Simulation summary

InGaZnO₄ (amorphous, quench rate = 3 K/ps), Ga atom (bonded to 4 O at 1.82 to 1.87 Å), quenched, defect-free, sample ID 2 by r²SCAN with semicore states (remark: such values missed their lab check; a learned potential made the glass) -> C_Q (e²qQ/h) of ⁷¹Ga 13.3 MHz